First-principles data

The point defect Sn_Se in alpha-germanium selenide (Pnma) was studied in HSE06 (remark: a further charge may be stable; a charge may not be stable), where its most positive stable charge state equals 4 e.
Within HSE06, Sn on W's site beside an adatom of H in free-standing monolayer 2H-WS2 is found to have a maximum stable charge state of 1 e and a minimum stable defect charge q_min of -1 e.
Within HSE06, interstitial Mo in GaAlSb2 (P-4m2) (an ordered alloy) (remark: a lower state may be missing; a charge may not be stable; this method missed its lab check) is found to have a most positive stable charge state of 2 e.
Within HSE06, the point defect Au_i in cubic Mg3CdTe4 (P-43m) (chemically ordered alloy) (remark: a lower state may be missing; a further charge may be stable; this method missed its lab check) is found to have a most positive stable charge state of 1 e and a lowest stable charge state q of -1 e.
Within HSE06, the point defect Pd_i in hexagonal germanium dioxide (remark: a lower state may be missing; this method missed its lab check) is found to have a most positive stable charge state of 3 e and a lowest stable charge state q of -1 e.
Within HSE06, the point defect Cr_Ga in luzonite Ga3AlAs4 (P-43m) (chemically ordered alloy) (remark: this method missed its lab check) is found to have a most positive stable charge state of 1 e and a lowest stable charge state q of -1 e.
W on In's site in InAlP2 (P-4m2) was studied in r2SCAN with HSE06 band edges (remark: a charge may not be stable), where its most positive stable charge state equals 2 e.
The point defect F_Se in orthorhombic antimony selenide (Pnma) (4c Wyckoff site, 3 Sb neighbors, mean distance 2.87 Å) was studied in DD-RSH-CAM (remark: a further charge may be stable; this method missed its lab check), where its most positive stable charge state equals 1 e and its lowest stable charge state q equals -1 e.